First-principles data

Compound, Symmetry, System, Functional, Remark, Result
Al4HfZrC5, "R3m, No. 160", "(0001) biaxial strain, ε = -2.4%", rSCAN, -, calculated band gap Eg 0.00 eV
MoSTe, -, "sheet, -1.5% biaxial strain in its plane", DFT-PBE, -, strain energy 6.360 meV/atom; average in-plane stress (tensile positive) -2.071 N/m
zirconium silicate (ZrSiO4), "Cmmm, No. 65", -, DFT-PBE, -, calculated lowest direct bandgap 1.436 eV
lanthanum lutetium oxide (LaLuO3), "P3m1, No. 156", -, MACE-MPA-0 (machine-learned potential), without LO-TO splitting, highest optical phonon frequency at Γ 504 cm⁻¹
Mn2VSbTe5, -, "two-dimensional structure, under an in-plane biaxial strain of +3%", PET-OMat-S (machine-learned potential), -, strain energy 10.12 meV/atom; average in-plane stress (tensile positive) 3.222 N/m
GeBi2Sb2Te7, "P-3m1, No. 164", "(0001) biaxial strain, ε = +2%", HSE06@PBE, "doubtful: the step to a band edge, which was taken from another method's bands, may not hold here", calculated lowest direct bandgap 0.362 eV
Ga2SiO5, "Pnma, No. 62", -, HSE06@PBE, -, calculated band gap Eg 4.96 eV
WMoO6, "P21/m, No. 11", "uniaxially strained by +3% along [001], zero transverse strain", DFT-PBE, -, calculated band gap Eg 0.16 eV
CsRbPb2F6, "P4/mmm, No. 123", -, PET-MAD-S 1.6 (machine-learned potential), -, average volume per atom 22.2 Å³/atom
Li3V3S5Se, "Cm, No. 8", "(001) biaxial strain, ε = +0.75%", DFT-PBE, -, N(E) within ~0.4 eV of EF 0.496 states/eV per atom
wurtzite cadmium telluride, -, uniaxial [1-100] strain of -0.5%, DFT-PBEsol, -, mean lateral strain ε_lat 0.166 %
Li2Al2SiGe3O12, "P1, No. 1", -, PBE0, -, calculated band gap Eg 6.24 eV